{"compound": "gaseous InCl2(OSiH3)", "system": "name: dichloro(siloxo)indium", "method": "ωB97M-V//ωB97X-D3(BJ)", "remark": "not checked against measurements", "vertical ionization energy [eV]": 11.08, "vertical electron affinity [eV]": 1.00, "adiabatic electron affinity [eV]": 2.39, "anion vertical detachment energy [eV]": 3.53}